First-principles data

## pristine Cu(100), ordered monolayer of the phosphonic acid C12H11O3P (R-PO(OH)2 → RPO3H* + ½ H2, R = biphenyl-4-yl), 5.26 molecules per nm², 2 per cell
optB88-vdW on rev-vdW-DF2 geometries results
remark: not checked against measurements; noisy by about 0.05 eV
work function of the uncoated surface: 4.84 eV